| formula | space group | case | functional | result |
|---|---|---|---|---|
| Ca18 Ga17 S27 Sc1 Se18 | P3m1 | - | vdW-DF-cx | net magnetization 0.00 μB per atom |
| HoGa3 | P63/mmc | - | r2SCAN+rVV10 | rigidity modulus 57 GPa; elastic modulus 139 GPa |
| Cu2Al2Te3S | C2 | - | HSE06 hybrid DFT | computed lowest direct bandgap 2.06 eV; computed band gap with SOC 1.94 eV |
| N1 Nb3 Zn3 | Fd-3m | element: N | r2SCAN, harmonic | single-axis r.m.s. atomic displacement √⟨u²⟩ of N at T = 298 K (r2SCAN meta-GGA) 0.066 angstrom |